First-principles data

[transition-state theory on r2SCAN+rVV10] clean TiN(100) surface, reaction [C2F3O2]* + Ru(tmm)(CO)3 → [C2F3O2]Ru(tmm)(CO)2* + CO (Ru(tmm)(CO)3 = tricarbonyl(trimethylenemethane)ruthenium) at a full inhibitor layer of CF3COOH (bound by CF3COOH → C2O2F3* + ½ H2; 5.6 per nm²), less one molecule per cell,, 1.78 nm² supercell, gas pressure 10 Pa (remark: not checked against measurements; from a constrained structure, not a true saddle; its electronic state is in doubt; with estimated vibrations): log10(A / s⁻¹) for the reaction from the adsorbed state at 250 °C = 11.3, log10 of the first-order rate constant for reaction of the adsorbed species, in s⁻¹, at 250 °C = -38.1
[HSE] monoclinic hafnium dioxide (P21/c), Hf monovacancy (V_{Hf}), minimum-energy configuration at every charge state (remark: a doubtful state; not checked against measurements): hydrostatic strain-induced shift in formation energy for charge state q = -4 at ΔV/V = -1.5%, with E_F at the valence band maximum = 200 meV, hydrostatic strain-induced shift in formation energy for charge state q = -4 at ΔV/V = +1.5%, with E_F at the valence band maximum = -172 meV, E_form(ε_biax = -2%) − E_form(ε_biax = 0), (001) plane, q = -4, E_F = E_V = 619 meV, E_form(ε_biax = +2%) − E_form(ε_biax = 0), (001) plane, q = -4, E_F = E_V = -581 meV, ΔE_f (q = -4, E_F = E_VBM) at -1% strain under uniaxial stress along [100] = 195 meV, ΔE_f (q = -4, E_F = E_VBM) at +1% strain under uniaxial stress along [100] = -205 meV
[rev-vdW-DF2] CH2CHCHC on the mixed aluminum/scandium-terminated Al3Sc (111) surface: shortest interfacial C–Al bond, adsorbate C to surface Al = 1.98 Å, shortest interfacial C–Sc bond, adsorbate C to surface Sc = 2.29 Å, longest C–C bond in the adsorbed species = 1.47 Å, longest C–H bond in the adsorbed species = 1.11 Å
[r2SCAN+rVV10] β-Si3N4(0001) with 6.0 NH2 and 6.0 NH per nm², etch step (*N)ZrF3 + HF(g) → *NH + ZrF4(g) (HF breaking the last Zr-N back bond; once the site has reacted with 2 HF; Zr in place of the reacting Si atom; the site also has a dative bond to *NH2), 1.50 nm² cell: length of the new nitrogen–hydrogen bond in the reaction product = 1.01 Å
[harmonic transition-state theory on RPBE//rev-vdW-DF2] Al(CH3)3(ads) + TiF4(ads) → Al(CH3)3F(ads) + TiF3(ads) on Al-terminated γ-TiAl(110) (remark: a much lower path may exist; only an estimate, as no saddle converged; further bonds break past the saddle): base-10 logarithm of the per-site forward rate constant in s⁻¹ at 200 °C and unit coverages = -7.3, base-10 logarithm of the per-site forward rate constant in s⁻¹ at 300 °C and unit coverages = -3.7, base-10 logarithm of the per-site forward rate constant in s⁻¹ at 400 °C and unit coverages = -1.2
[RPBE on rescaled r2SCAN geometries] tungsten (Im-3m), vacancy-trapped bromine, vacancy creation plus Br insertion beside 14 W, HBr dissociating to supply Br and give off H2 (remark: not checked against measurements): heat of solution without zero-point correction = 5.33 eV, solution energy including r2SCAN zero-point energy = 5.32 eV
[r2SCAN+rVV10] pristine (010) facet of Pnma NiSi (smallest lattice constant b), Cl atom (bonded to Si of the surface; one of 3 alike) of reacted InCl3 (split into In (on Ni) and 3 × Cl (on Si)), surface coverage 0.89 nm⁻² (remark: the thin slab distorts; the surface is metastable, as it has a lower form; other products may be lower): Cl–Si(surf) bond length = 2.13 Å, Δz above the uppermost heavy atom of the adsorbate-free surface = 2.1 Å
[r2SCAN+rVV10] diamond (100) surface, initially bare with (2×1) symmetric dimers, with 19.8 × 10¹⁴ H atoms/cm² adsorbed, in-plane supercell area: 1.01 nm2 (remark: a rebuilt layer, which a real surface needn't reach; r2SCAN+rVV10's magnetism here may be an artefact; this method missed its lab check on level shifts): slab VBM vs. vacuum = -4.28 eV, lowest empty electronic level of the slab, measured from vacuum = -0.42 eV